Computed values

Dy2CoGa8 in P4/mmm / r2SCAN meta-GGA / ρλ product along the least favorable axis 29.3 ×10⁻¹⁶ Ω m²
La2TlIO8 in C2/m / r²SCAN + SOC / valence-band spin splitting 0.00 meV / spin-splitting parameter α of the valence band 0.00 eV Å / conduction-band spin splitting Δ_c 0.00 meV / coefficient α of the linear-in-k spin splitting in the conduction band 0.00 eV Å